{"compound": "Pb3SO4I2", "space_group": "Amm2, orthorhombic", "method": "DFT-HSE06", "calculated energy band gap [eV]": 2.00}